Compound & Symmetry & System & Method & Remark & Result \\
\hline
BaIr2 & P4332 & (001) surface, 10.0 Å film & r2SCAN meta-GGA & - & mean nearest-neighbor separation 2.643 Å; film thickness t from the outermost nuclear positions 8.717 Å; shortest interatomic distance 2.348 Å \\
AlB2-type yttrium disilicide & - & Ti$_{Si}$, 1 of 24 replaced & GGA-PBEsol & doubtful & energy of substitution 0.3 eV \\
TiNi2Cu & P4/mmm & (110) surface, 4.3 Å film & HSE06 hybrid DFT & - & vacuum work function 4.4 eV \\
tetragonal chromium palladium telluride CrPd$_{14}$Te & P4/mmm & Va$_{Pd}$[0] (site 4 of 5), 32-atom simulation cell & OFR2 & - & density of states within about 0.4 eV of the Fermi energy 1.231 states/eV per atom; spin polarisation of the electronic states near the Fermi level 17.93 %; maximum atom-resolved spin moment 3.284 μB \\
tetragonal barium magnesium phosphide BaMg$_{2}$P$_{2}$ & I4/mmm & Si$_{P}$, 1 of 18 replaced & HSE06 hybrid DFT & - & computed largest energy gap near the Fermi level 0.705 eV; computed energy gap between occupied and unoccupied states 0.705 eV; total spin magnetic moment of the cell 1 μB; maximum atom-resolved spin moment 0.171 μB \\
rhombohedral Mg$_{2}$Hf$_{2}$Pt$_{3}$ intermetallic & R-3m & (10-11) surface plane, 11.7 Å thick & GGA-PBEsol & - & density of states within about 0.2 eV of the Fermi energy 0.444 states/eV per atom \\
Cu3Al & Pmmn & - & r2SCAN+SOC & - & density of states within about 0.4 eV of the Fermi energy 0.300 states/eV per atom \\
NaYTl2Cl6 & R-3 & (10-10) surface, 8.7 Å film & rVV10 & - & valence band maximum below the vacuum level 6.6 eV \\
orthorhombic ordered In$_{0.5}$Ga$_{0.5}$Se & Pmm2 & - & r2SCAN+D3(BJ) & - & direction-averaged hole mass m$_{h}$ (harmonic mean) 0.279 m_0 \\
trigonal RuNa$_2$F$_6$ & P$\bar{3}$1m & rubidium substitutional on sodium, 1 out of 6 & BEEF-vdW & - & density of states within about 0.4 eV of the Fermi energy 0.375 states/eV per atom; spin polarisation of the electronic states near the Fermi level -97.61 %; total spin magnetic moment of the cell 6 μB; maximum atom-resolved spin moment 1.567 μB \\
monoclinic hafnium tin oxide HfSn$_{3}$O$_{8}$ & Cm & Va$_{O}$[0] (site 8 of 8), 36-atom host supercell, chemical potentials taken from the elemental phases & SevenNet-l3i5+D3(BJ) (machine-learned potential) & - & E$_{f}$ 4.8 eV \\
Z phase (NbCrN) & - & N$_{Cr}$[0], 24-atom simulation cell & r2SCAN meta-GGA & - & density of states within about 0.4 eV of the Fermi energy 0.425 states/eV per atom \\
orthorhombic TiTaNi$_{2}$Al$_{2}$Si$_{2}$ & Pmm2 & - & r2SCAN meta-GGA & - & ΔH$_{f}$ -0.3 eV atom⁻¹ \\
Pd4AgSn & C2/m & - & GGA-PBEsol & without LO-TO splitting & maximum zone-center phonon frequency (no LO-TO splitting) 208 cm⁻¹ \\
TlHClBr & Cm & - & GGA-PBEsol & - & θ$_{D}$^el 47.10 K \\
TaMnRuGa & F-43m & neutral Ga-on-Ru antisite, 32-atom cell, from the pure elements & r2SCAN meta-GGA & - & E$_{f}$ 1.7 eV \\
cubic Mg$_{6}$Si$_{2}$N(111) surface & Fm-3m & 4.9 Å thick & r2SCAN meta-GGA & doubtful & density of states within about 0.2 eV of the Fermi energy 0.388 states/eV per atom \\
orthorhombic CoPt$_{5}$ intermetallic & Cmmm & (010) surface plane, 17.4 Å thick & GGA-PBEsol & - & vacuum work function 5.6 eV \\
orthorhombic beryllium cadmium selenide BeCdSe$_{2}$(100) surface & Pmn2$_{1}$ & 9.7 Å thick & HISS & - & valence band maximum below the vacuum level 6.7 eV \\
monoclinic barium copper silver oxide Ba$_{2}$Cu$_{3}$AgO$_{4}$ & C2/m & - & SevenNet-0 (machine-learned potential) & - & ΔH$_{f}$ -1.3 eV atom⁻¹ \\
trigonal HfZr$_{2}$SiC$_{4}$(11-20) surface & P3m1 & 5.2 Å thick & GGA-PBEsol & - & electron affinity 3.0 eV \\
tetragonal Sc$_{3}$Ir$_{2}$Cu intermetallic & P4/mmm & - & PET-OMAD-S (machine-learned potential) & - & elastic constant C$_{44}$ 75.51 GPa; ν (Hill average) 0.293; polycrystalline longitudinal elastic wave velocity v$_{l}$ 4.629 km/s; polycrystalline shear wave velocity 2.504 km/s; θ$_{D}$^el 327.6 K \\
PtCoO2 & R-3m & Be substituting for Pt, 1 in 7 & HSE06 hybrid DFT & - & energy of substitution -0.8 eV \\
tetragonal LaBiO$_{2}$Te & I4mm & - & BEEF-vdW & doubtful: it includes the strain energy of another functional's geometry & ΔH$_{f}$ -2.0 eV atom⁻¹ \\
tetragonal barium zinc gallium phosphide BaZn$_{2}$GaP & I4mm & Ga$_{Zn}$[0], 25-atom host supercell, chemical potentials taken from the elemental phases & OFR2 & doubtful: it includes the strain energy of another functional's geometry & E$_{f}$ 0.1 eV \\
tetragonal NbK$_2$RbO$_4$(100) surface & I$\bar{4}$2m & 8.9 Å thick film & SevenNet-l3i5 (machine-learned potential) & - & surface formation energy 0.5 J/m^2 \\
rhombohedral Y$_{3}$Au$_{2}$Al$_{7}$ intermetallic & R-3m & Li$_{Au}$, 16.7% Li substitution & WC & - & density of states within about 0.4 eV of the Fermi energy 0.377 states/eV per atom \\
hexagonal magnesium copper phosphide MgCuP(11-20) surface & P6$_{3}$mc & 9.9 Å thick & GGA-PBEsol & doubtful: the cells may differ in a second way, such as a distortion that only some of them made, so their differences needn't come from the stated change & electron affinity 3.4 eV \\
monoclinic BiAs$_{5}$Sb$_{2}$Se$_{4}$Te$_{8}$ & Pm & - & r2SCAN+D3(BJ) & doubtful: the cells may differ in a second way, such as a distortion that only some of them made, so their differences needn't come from the stated change & energy relative to the composition-weighted average of Bi$_{3}$SbSe$_{2}$Te$_{4}$ and As$_{3}$SbSe$_{2}$Te$_{4}$ in their R3m forms 15.18 meV per atom \\
beta′-Mg$_{9}$Si$_{5}$ & - & Bi$_{Mg}$ (11-fold site), 1 of 18 replaced & GGA-PBEsol & - & density of states within about 0.4 eV of the Fermi energy 0.204 states/eV per atom \\
cubic TiPdNiAl intermetallic & F-43m & Ti$_{Ni}$[0], 32-atom simulation cell & r2SCAN meta-GGA & - & density of states within about 0.4 eV of the Fermi energy 0.676 states/eV per atom; spin polarisation of the electronic states near the Fermi level -3.90 %; total spin magnetic moment of the cell 4.409 μB; maximum atom-resolved spin moment 1.404 μB \\
CuTa2O6 & P-1 & (001) surface, 17.8 Å film & HSE12s & not the ground state & net spin moment 0.1 μB per atom \\